Li2TaNbO6 (space group R3); r²SCAN; ρ: 6.05 g/cc; formation energy with respect to competing phases: 2 meV per atom; cohesive energy (E_coh): 6.33 eV atom⁻¹
FeO (space group I-4m2); r²SCAN+U; ρ: 4.98 g/cc; formation energy with respect to competing phases: 69 meV per atom; vs experiment: FeO (cubic, Fm-3m): density 6 g/cm³ (298 K)